Computed values

revPBE run on HfZrW4 (F-43m) finished: electronic DOS in a window of about ±0.4 eV centered on the Fermi energy = 0.480 states/eV per atom
rVV10 run on cubic antiperovskite MgCNi3, Li_Mg, dopant: Li, 25% (remark: doubtful) finished: electronic DOS in a window of about ±0.4 eV centered on the Fermi energy = 0.666 states/eV per atom